crystal  space group  case  theory  calculated band gap [eV]
CdSn3  I4/mmm, No. 139  using the InSn3 cell parameters  rev-vdW-DF2  0.00